Computed values

[RPBE] K2CuBiBr6 [Fm-3m], at 1 GPa: frequency of the lowest Γ-point optical mode (negative values denote imaginary frequencies) = -43.52 1/cm